Calculated properties

lead titanium oxide (PbTi$_2$O$_6$) [C2/m, monoclinic] was studied in B3LYP, where its ΔE$_f$ equals -2.49 eV atom⁻¹.